Simulation summary

- low-cristobalite SiO2(101) carrying 4.9 single silanol (≡Si–OH) sites per nm², etch step (*CH2)2(*O)SiF + HF(g) → (*CH2)2SiF2 + *OH (HF breaking the Si-O back bond; CH2 in place of two of the site's O neighbours), 1.63 nm² cell: HSE06-D3(BJ)//r2SCAN+rVV10 (remark: r2SCAN+rVV10 missed its lab check on barriers) activation energy from the adsorbed state 1.86 eV, E_TS (relative to separated reactants) 1.23 eV, reverse barrier 1.28 eV
- Cl-terminated Si(001)-(2×1) with rebonded SB steps, reaction SiCl2(g) + Cl* → SiCl3* (insertion in a surface bond) at a surface Si atom that is rebonded to a step, 4.73 nm² cell: rev-vdW-DF2//r2SCAN+rVV10 (remark: not checked against measurements) activation energy from the adsorbed state 0.59 eV, TS energy vs. separated reactants -0.01 eV, reverse barrier 1.70 eV, energetic span δE, max(E_j − E_i) with state j after state i 0.59 eV
- Si0.5Ge0.5(100)-(2×1), with one H on each dimer atom, etch step (*Ge)2(*SiH)GeH + HF(g) → (*Ge)2(*SiH)GeF + H2(g) (HF replacing H), 1.22 nm² cell: rev-vdW-DF2//r2SCAN+rVV10 (remark: r2SCAN+rVV10 missed its lab check on barriers; a lower path may exist; one random arrangement of the alloy) activation energy from the adsorbed state 1.33 eV, E_TS relative to the separated reactants 1.13 eV, reverse barrier from the adsorbed products 1.59 eV, overall activation barrier including product desorption (maximum energy increase from any state to a subsequent one) 1.33 eV
- β-Si3N4(0001) (NH2: 6.0 nm⁻², NH: 6.0 nm⁻²), etch step (*N)2(*NH)Si(CH3) + HF(g) + H2O(g) → (*N)2(*NH)SiF + CH4(g) + H2O(g) (HF replacing CH3, with H2O as the proton's relay), 1.50 nm² cell: rev-vdW-DF2//r2SCAN+rVV10 (remark: r2SCAN+rVV10 missed its lab check on barriers) activation energy from the adsorbed state 1.90 eV, E_TS (relative to separated reactants) 0.67 eV, back-reaction barrier from an intermediate 2.88 eV